Computed values

Compound & System & Functional & Remark & Result \\
\hline
Rh(CH3C(O)CHC(CH2)O)(acac) adsorbed on Rh(111) precovered with 2.5 I per nm² & 1.57 nm² cell, acac: acetylacetonate & rev-vdW-DF2 & this method missed its lab check on clean surfaces & formation energy relative to Rh(s), CH$_4$(g), H$_2$O(g) and H$_2$(g) 9.25 eV; change in adsorbate binding energy from the clean surface (positive = weakened, negative = strengthened) 0.29 eV \\
MoCl$_2$* on Si-terminated t-MoSi$_2$(112) & - & rev-vdW-DF2 & this method missed its lab check & E$_f$ [reference phases: Mo(s), HCl(g), H$_2$(g)] -2.74 eV \\